Simulation summary

When a rearranged NH₂- and NH-terminated amorphous Si₃N₄ surface in which 2.6 NH₂ groups per nm² have been replaced by bromine (surface area of 1.16 nm² per cell) is calculated with r2SCAN+rVV10 (remark: from a provisional projection; one patch of a glass that a learned potential made), the back-bond strength as mean ICOHP before modification, Si–N bonds that stay intact at surface Si bonding to 1 added Br is -7.84 eV and the average Si-N back-bond ICOHP after surface modification (unbroken bonds, surface Si with 1 added Br) is -7.86 eV.
When AlN(10-10), with one OH on each top Al and one H on each top N, after replacing 6.5 OH per nm² by Cl (surface area of 0.93 nm² per cell) is calculated with r2SCAN+rVV10 (remark: from a provisional projection; the starting surface has a lower form), the back-bond strength as mean ICOHP before modification, Al–N bonds that stay intact at surface Al bonding to 1 added Cl is -5.43 eV and the average Al-N back-bond ICOHP after surface modification (unbroken bonds, surface Al with 1 added Cl) is -5.33 eV.